Simulation summary

formula; system; theory; remark; result
gas-phase reaction Rh(CH2CHCH2)3 → RhH(CH2CHCH2)2 + CH2CCH2; -; optB88-vdW//PBE0-D3(BJ); not checked against measurements; reaction enthalpy at 298 K 174.2 kJ/mol
gas-phase reaction SiH3Cl + H2O → SiH2Cl(OH) + H2; -; ωB97M-V//PBE0-D3(BJ); -; "reaction enthalpy at 298 K -89.8 kJ/mol; ΔGr at 298 K and 1 bar -86 kJ/mol; ΔGr at 500 K and 1 bar -83 kJ/mol; ΔGr at 700 K and 1 bar -83 kJ/mol"
ligand-exchange pathway from NbCl5 + AlH(CH3)2 to NbHCl4 + Al(CH3)2Cl in the gas phase; -; PBE0-D3(BJ)//ωB97X-D3(BJ); not checked against measurements; enthalpy of reaction at 298 K -69.5 kJ/mol
gas-phase ligand exchange Cu(acac)2 + AlCl3 → Cu(acac)Cl + Al(acac)Cl2; acac: acetylacetonate; PW6B95-D3(BJ)//ωB97X-D3(BJ); not checked against measurements; enthalpy of reaction at 298 K -121.9 kJ/mol
gas-phase reaction CH3NCHC(CH2)OH → CH2NCHC(CH2)OH + H; -; optB88-vdW//PBE0-D3(BJ); not checked against measurements; reaction enthalpy at 298 K 335.4 kJ/mol
gas-phase reaction Al(CH3CH(CH2)CH3)2(CH2CHCH2) → AlH(CH3CH(CH2)CH3)(CH2CHCH2) + CH3C(CH2)CH3; -; RPBE//PBE0-D3(BJ); the same calculation in ωB97M-V missed its lab check; reaction enthalpy at 298 K 53.3 kJ/mol
gas-phase formation of NbCl4I and HCl from NbCl5 and HI by protonolysis; -; CCSD(T)//ωB97X-D3(BJ); the same calculation in ωB97M-V missed its lab check on transition metals' reaction enthalpies; enthalpy of reaction at 298 K -0.4 kJ/mol
gas-phase reaction Sc(OMe)3 → ScH(OMe)2 + HCHO; -; ωB97M(2)//PBE0-D3(BJ); not checked against measurements; reaction enthalpy at 298 K 265.1 kJ/mol